First-principles data

compound & symmetry & case & functional & remark & result & experimental value \\
\hline
GeO & - & sheet & LAK & - & IP 5.9 eV & - \\
(001)-oriented orthorhombic perovskite CrCaO₃ surface & - & film thickness 5.2 Å & vdW-DF-C09 & not the ground state & magnetic moment per atom 0.4 Bohr magnetons per atom & - \\
AgAu₂ & I4₁/amd & neutral Au self-interstitial, in the gold-rich limit, using a cell of 24 atoms & r²SCAN+SOC & doubtful: it includes the strain energy of another functional's geometry & defect formation enthalpy ΔHf 3.8 eV & - \\
In4Al2P3As3 & P3m1 & Si substituting for Al (site 1 of 2), 1 in 8 & r²SCAN & - & ΔE_sub 2.0 eV & - \\
ordered Cd₀.₂Hg₀.₄Zn₀.₄Te & I4̄m2 & - & HSE & - & formation energy -0.5 eV atom⁻¹ & - \\
CaB₂N₄H₁₆ & C2/m & neutral B on the N site, relative to the pure elements, supercell of 69 atoms & HSE06+D3(BJ) & doubtful: it includes the strain energy of another functional's geometry & defect formation enthalpy ΔHf 0.3 eV & - \\
BiGaO3 & Pcca & (001) surface, 5.0 Å film & GGA-PBEsol & - & γ_surf 0.9 J m⁻² & - \\
In₅AgAuNi₅ & Cm & Pt substituting for Ni (site 1 of 3), 1/15 substitution & r²SCAN & - & ΔE_sub -0.8 eV & - \\
Zn₁₁Ca₃ & Immm & - & GGA-PBEsol & - & formation energy -0.2 eV atom⁻¹ & - \\
ZrCu₂TeS₂ & C2/m & - & vdW-DF-C09 & doubtful: it includes the strain energy of another functional's geometry & Cu₂ZrTe₃–Cu₂ZrS₃ mixing energy (C2/m endmembers as reference) 28.85 meV per atom & - \\
PtZrHfTe₆ & P3m1 & neutral Te vacancy (site 2 of 6), 36-atom supercell & rVV10 & doubtful: the average over energy may be far from the value at the Fermi level itself, and can even change the other way & density of states within about 0.4 eV of the Fermi energy 0.402 states/eV per atom & - \\
CaY3Al8 & R3m & Ga substituting for Al (site 3 of 4), 1 in 32 & DFT-LDA & - & density of states within about 0.4 eV of the Fermi energy 0.541 states/eV per atom & - \\
Mg2In7 & P-31m & - & BEEF-vdW & doubtful: it includes the strain energy of another functional's geometry & formation energy 0.0 eV atom⁻¹ & - \\
Al₂ZnPdSc₄ & R3̄m & neutral Zn vacancy, 32-atom supercell & HSE & - & density of states within about 0.4 eV of the Fermi energy 0.449 states/eV per atom & - \\
ZnCu₂O₄ & R3m & neutral O vacancy (site 1 of 4), 28-atom supercell & r²SCAN+rVV10 & - & density of states within about 0.4 eV of the Fermi energy 0.578 states/eV per atom & - \\
(110)-oriented Co₃Ti₂Y surface & P4/mmm & film thickness 10.5 Å & GGA-PBEsol & - & γ_surf 1.7 J m⁻² & - \\
InSb-IV & Cmcm & - & GGA-PBEsol & - & lattice parameter along the a axis 6.032 Å; unit-cell edge length b 6.145 Å; lattice constant c 17.64 Å; D_calc 7.211 g/cm^3; mean nearest-neighbour distance 2.979 Å; mean interatomic distance between indium and its 8 nearest neighbouring atoms 3.203 Å & InSb (sphalerite, F-43m): density = 5778 kg/m³ \\
InCaB₂O₆ & R3̄ & Zn substituting for In, 1/4 substitution & r²SCAN+SOC & - & density of states within about 0.4 eV of the Fermi energy 0.469 states/eV per atom & - \\
(110)-oriented AlMnV₄ surface & P4/mmm & film thickness 8.4 Å & r²SCAN & - & density of states within about 0.2 eV of the Fermi energy 0.997 states/eV per atom & - \\
GaAl3AsSb3 & P3m1 & (11-20) surface, 4.3 Å film & sX-LDA & - & IP 5.8 eV & - \\
Ga₃Ni₂Ru & P4/mmm & - & r²SCAN+rVV10 & - & density of states within about 0.2 eV of the Fermi energy 0.349 states/eV per atom & - \\
SnPb₄Se₂STe₂ & Amm2 & - & MACE-MPA-0 (machine-learned potential) & - & volume 31 Å3/atom & - \\
Ga₆RhSr₂ & - & (101̄0) slab, thickness t ≈ 10 Å (ordered-cell indices) & GGA-PBEsol & - & work function 2.8 eV & - \\
AlNi₂Pt₆ & - & (001) slab, thickness t ≈ 8 Å (ordered-cell indices) & DFT-LDA & - & work function 5.6 eV & - \\